Task: estimate the PBE+U result for Mn2AlF9 in C2/c, no. 15.
Answer: formation energy -3.13 eV per atom

Q: What does DFT (LDA) give for PbSn4S5 in I4/mmm (remark: doubtful: it includes the strain energy of another functional's geometry)?
A: The formation energy is -0.54 eV per atom.

Q: What does DFT-PBEsol give for Ca2TiReO6 in Fm-3m?
A: The formation energy is -2.64 eV per atom.

Q: What does LAK give for MnBi2S4 in R-3m, no. 166 (remark: doubtful: it includes the strain energy of another functional's geometry)?
A: The formation energy is -0.58 eV per atom.

Q: What does DFT-r2SCAN give for Hg2ZnTe3 in C2, no. 5?
A: The formation energy is -0.25 eV per atom.

Task: estimate the AM05 result for PtTa4C4Sn in P3m1, no. 156 (remark: doubtful: it includes the strain energy of another functional's geometry).
Answer: formation energy 0.16 eV per atom

Task: estimate the DFT-PBEsol result for GeTaCSn in Pmm2, no. 25.
Answer: formation energy 0.59 eV per atom

Q: What does MACE-MPA-0 (machine-learned potential) give for NbWS4 in P-6m2, no. 187 (remark: doubtful: it includes the strain energy of another functional's geometry)?
A: The formation energy is -0.87 eV per atom.